With HSE06 hybrid DFT, we obtain for BaPbMgF6 [I4mm, no. 107] a magnetic moment per atom of 0.00 μB per atom.
Calculations on ordered Sr0.5Ca2.5P2 [P-3m1, no. 164] with HSE06 hybrid DFT yield a magnetic moment per atom of 0.00 μB per atom.
With r2SCAN meta-GGA, we obtain for L12 Mn3Ge [Pm-3m] a magnetic moment per atom of 0.00 μB per atom. In experiments on Mn3Ge (D0_22, I4/mmm), the saturation moment per atom is 0.23 μB (298 K, composition Mn3.4Ge).
With GGA-PBE, we obtain for Ti2Al3C4 [P6_3/mmc, no. 194] a magnetic moment per atom of 0.00 μB per atom.